Simulation summary

At the r2SCAN0 level, Ba₂GdInTe₅ (Cmc2₁) (at the r2SCAN+rVV10 geometry) shows a calculated Eg of 2.2 eV.
At the HSE06+D3 level, CaZn₂P₂ (P3̄m1) shows a calculated Eg of 1.5 eV.